- K3BAs2 (C2/c, No. 15), for T = 300 K: r2SCAN+rVV10 lattice thermal conductivity κL in the a direction 0.87 W/m-K, b-axis lattice thermal conductivity 0.63 W/m-K, c-axis phonon thermal conductivity kph 0.93 W/m-K
- magnesium mercury telluride MgHg2Te3 (Cmc21, No. 36): r2SCAN+rVV10 total-energy difference E(nonpolar reference) − E(polar) 143 meV per atom